{"compound": "Hf4NbN5(01-12) surface", "space_group": "No. 166", "method": "r2SCAN", "electron work function [eV]": 2.83}